Simulation summary

According to PET-OMat-S (machine-learned potential), a (110) slab of WGeSi [I4mm] (11.5 Å film) has a surface energy of 1.70 J/m².

According to PET-OMAD-S (machine-learned potential), a (11-20) slab of AlV [P-6m2] (4.1 Å film) has a surface energy of 1.94 J/m².

According to DFT (PBEsol), a (110) slab of alpha-calcium (7.8 Å film) (remark: doubtful: it includes the strain energy of another functional's geometry) has a surface energy of 0.57 J/m².

According to DFT (PBEsol), a (001) slab of Pd4Se [P-421c] (5.6 Å film) has a surface energy of 1.26 J/m².

According to DFT (PBEsol), a (010) slab of Au2Ag [Immm] (8.2 Å film) has a surface energy of 1.17 J/m².

According to EAM (force field), a (11-20) slab of NiCuAl3 [P-3m1] (4.1 Å film) has a surface energy of 1.14 J/m².

According to SevenNet-l3i5 (machine-learned potential), a (110) slab of TiCoCuAl [Pmm2] (8.7 Å film) has a surface energy of 1.37 J/m².

At the r2SCAN meta-GGA level, a (100) slab of AuCuSn8 [C222] (13.3 Å film) (remark: doubtful: it includes the strain energy of another functional's geometry) shows a surface energy of 0.53 J/m².

According to DFT-LDA, the (100) surface of GeSiO4 [P-421m] (8.7 Å film) (remark: doubtful: it includes the strain energy of another functional's geometry) has a surface energy of 1.60 J/m².

At the DFT (PBEsol) level, a (001) slab of PdSeS [P21/c] (8.5 Å film) shows a surface energy of 0.62 J/m².

According to SevenNet-0 (machine-learned potential), a (11-20) slab of ordered Ga0.4Al0.6Sb [R3m] (8.8 Å film) has a surface energy of 0.41 J/m².

According to DFT-LDA, the (100) surface of CoNi2Si6 [Immm] (3.8 Å film) (remark: doubtful: it includes the strain energy of another functional's geometry) has a surface energy of 1.82 J/m².

According to PET-OMat-S (machine-learned potential), a (10-11) slab of CaAl2Si2-type BaCd2As2 (7.1 Å film) has a surface energy of 0.28 J/m².

According to DFT (PBE), the (100) surface of Cd2HgTe3 [I-4m2] (4.7 Å film) has a surface energy of 0.13 J/m².

At the DFT (PBEsol) level, a (110) slab of ordered TiGa0.5Al0.5 [P4/mmm] (6.0 Å film) (remark: doubtful: it includes the strain energy of another functional's geometry) shows a surface energy of 1.83 J/m².

According to r²SCAN+rVV10, a (001) slab of rocksalt magnesium sulfide [Fm-3m] (7.8 Å film) (remark: doubtful: it includes the strain energy of another functional's geometry) has a surface energy of 0.66 J/m².

According to DFT (PBE), a (110) slab of ordered Sc0.8In0.2N [C2/m] (12.1 Å film) (remark: doubtful: it includes the strain energy of another functional's geometry) has a surface energy of 2.42 J/m².

At the SevenNet-0 (machine-learned potential) level, a (110) slab of TiNbRu2 [Fm-3m] (8.7 Å film) shows a surface energy of 1.32 J/m².

According to DFT (PBE), the (0001) surface of hcp Pb [P63/mmc] (14.6 Å film) has a surface energy of 0.32 J/m². As measured, Pb (Fm-3m) has a mean surface energy of 0.56 J/m² (generally measured just below melting point).

At the DFT (PBE) level, the (110) surface of MoGeSi [I4mm] (9.3 Å film) shows a surface energy of 1.89 J/m².

At the PET-OMat-S (machine-learned potential) level, the (010) surface of CoNiGeSi [Pmc21] (5.8 Å film) shows a surface energy of 1.88 J/m².

According to r2SCAN meta-GGA, the (0001) surface of β-Sn3N4 [P63/m] (3.5 Å film) (remark: doubtful: it includes the strain energy of another functional's geometry) has a surface energy of 0.95 J/m².

According to PET-OMat-S (machine-learned potential), the (110) surface of BN [F-43m] (9.0 Å film) has a surface energy of 2.80 J/m².

At the r²SCAN+D4 level, a (100) slab of SrCu2O3 [Pmmn] (8.0 Å film) shows a surface energy of 1.09 J/m².

According to DFT (PBEsol), a (001) slab of cubic silicon diphosphide (8.5 Å film) has a surface energy of 0.74 J/m².

At the PBEsol+D3 level, the (001) surface of Cs2O [Pnnm] (10.5 Å film) shows a surface energy of 0.52 J/m².

At the SevenNet-l3i5 (machine-learned potential) level, a (11-20) slab of TaSiC2 [P3m1] (4.8 Å film) shows a surface energy of 1.70 J/m².

According to CHGNet 0.3.0 (machine-learned potential), the (10-10) surface of Mg2ZnO3 [P-3m1] (7.8 Å film) has a surface energy of 2.05 J/m².

At the DFT (PBE) level, the (110) surface of RuZnB4 [Pmm2] (9.8 Å film) shows a surface energy of 0.92 J/m².

According to DFT (PBEsol), a (010) slab of Cd3SeTe2 [Imm2] (13.5 Å film) has a surface energy of 0.26 J/m².

At the DFT (PBE) level, the (010) surface of IrPtSi2 [P21/m] (5.3 Å film) shows a surface energy of 1.92 J/m².

At the DFT (PBE) level, a (110) slab of Li2LuIn [Fm-3m] (4.8 Å film) shows a surface energy of 0.74 J/m².